DFT results

vdW-DF2 gives the NH2 adsorption complex on clean Pd(111) (coverage 0.95 per nm², intact) a shortest bond from adsorbate N to surface Pd of 2.12 Å.